Calculated properties

crystal & symmetry & case & method & remark & result \\
\hline
(Ca, Zr) co-doped layered hexagonal AlN with 16.7% Ca and 16.7% Zr on the cation sites, layers held flat & - & epitaxially strained to the (0001) plane of the wurtzite phase at +1% biaxial strain, single Al₃₂Ca₈Zr₈N₄₈ SQS & HSE06 on r2SCAN+rVV10 geometries & not checked against measurements & highest occupied level with respect to that of the wurtzite film, using the anions for alignment 0.42 eV; lowest unoccupied level with respect to that of the wurtzite film, using the anions for alignment -0.57 eV \\
amorphous In-Zn-O with In:Zn = 1:2 & - & O atom (neighbours Zn at 2.00 Å (which has 4 O), Zn at 2.05 Å (4 O), In at 2.20 Å (6 O), In at 2.22 Å (5 O)), defect-free, melt-quenched sample 7 & LAK ΔSCF on r2SCAN geometries & not checked against measurements; a learned potential made the glass & ΔEB(O 1s) with respect to the pristine-film O average -0.22 eV \\
H/Si(100)-(2×1) with H-Si-Si-H dimers & - & etch step F2(g) → F (on a further Si and a further Si) + F (on the site's neighbour Si), with the surface's Si-Si parted (the first reaction of F2 near the Si-Si back bond of (*Si)2(*SiH)SiH; biaxially strained by -2%), 1.14 nm² surface cell & r2SCAN+rVV10 & - & Δμ⊥ per cell (initial surface → adsorbed products, outward positive) -0.02 e Å \\
hydroxylated rutile SnO₂(110) with 4.7 terminal OH and 4.7 bridging OH per nm² & - & reaction O-Sn(tBu)(NMe2)2* + H2O → O-Sn(tBu)(NMe2)(OH)* + HNMe2 (co-reactant's ligand exchange; following O-H* + Sn(tBu)(NMe2)3 → O-Sn(tBu)(NMe2)2* + HNMe2; the grafted Sn is bonded to one O of the surface), 1.29 nm² surface cell & HSE06-D3(BJ)//r2SCAN+rVV10 & not checked against measurements; other bonds change too; sensitive to the slab's thickness & net reaction energy including product desorption, from separated reactants to separated products -0.17 eV; product-complex energy relative to the separated reactants (products adsorbed, not yet desorbed) -0.61 eV; desorption energy of the volatile product 0.44 eV \\
S diffusion along the coincidence interface of Cu(111) with bcc Ta(110) & - & commensurate 14:10 supercell, rotated 10.2°, with Ta strained 3.1%/-2.7% & r2SCAN meta-GGA & this method missed its lab check; an idealized interface & substitutional S energy relative to the most stable S site there 0.15 eV; energy of the S–vacancy pair on the Cu lattice sites above the S ground-state configuration there 0.10 eV; interstitial or interstitialcy S defect energy, with the most stable S state there as zero 0.00 eV \\
cubic SZn & - & Zn-site Ba (BaZn) & HSE06 hybrid DFT & a charge may not be stable & maximum stable charge state, q_max 2 e \\
initially bare α-Al2O3(1-102), after replacing 4.1 O per nm² by S & - & reaction O(surface) + H2S(g) → S(surface) + H2O(g), 1.22 nm² cell & (RPA+rSE)@PBEsol//r2SCAN+rVV10 & not checked against measurements & mean energy change of the reaction on going from zero to this coverage 0.81 eV \\
hydroxylated β-Ga2O3(010), with 5.8 terminal OH and 5.8 bridging OH per nm² & - & reaction O-ZnMe* + H2O → O-Zn(OH)* + CH4 (co-reactant's ligand exchange; following O-H* + ZnMe2 → O-ZnMe* + CH4; the grafted Zn is bonded to one O and two OH of the surface), 1.37 nm² cell & r2SCAN+rVV10 & - & d(H–C) at the TS (bond formed) 1.32 angstrom; d(Zn–O) at the TS (bond formed) 2.79 angstrom; TS bond length of the O–H bond that is cleaved 1.37 angstrom; TS bond length of the Zn–C bond that is cleaved 2.12 angstrom; νi(TS), lower bound 950 1/cm \\
the gas-phase ligand exchange MoI4 + SiCl4 → MoClI3 + SiCl3I & - & - & transition-state theory with Eckart tunneling on r2SCAN-D4//ωB97X-D3(BJ) & not checked against measurements & log10 of the high-pressure-limit rate constant (cm³ molecule⁻¹ s⁻¹) at 100 °C -31.1; log10 of the high-pressure-limit rate constant (cm³ molecule⁻¹ s⁻¹) at 200 °C -27.6; log10 of the high-pressure-limit rate constant (cm³ molecule⁻¹ s⁻¹) at 300 °C -25.4; log10 of the high-pressure-limit rate constant (cm³ molecule⁻¹ s⁻¹) at 400 °C -23.7 \\
aqueous etch step in which water breaks the Ge-O bond of Ge(OH)₃-OSiH₃ (cluster model for SiGe oxide) & - & 1 further explicit water, in pure water, an alternative to the lowest path found, associative path & PBE0-D3(BJ)/SMD//B3LYP-D4 & this method missed its lab check & activation free energy at 25 °C (largest rise from the reactants or any earlier minimum) 77.4 kJ/mol \\
OsAl & Pm-3m & Sc on Os's site & RPBE on r2SCAN geometries & not checked against measurements & solution energy of Sc relative to bulk Sc and bulk Os 0.13 eV \\
excess fluorine atom in a-W₃₆Si₁₄N₅₀ & - & mean of the supercells, without zero-point correction & PBEsol on rescaled r2SCAN geometries & not checked against measurements; the glass itself settled at a site, which makes this unsure; a most stable site has a host atom moved to another place, and a lower one may have been missed; a cell of the glass isn't fully settled; a learned potential made the glass & solution energy per atom at the most stable site relative to F₂ gas -3.88 eV \\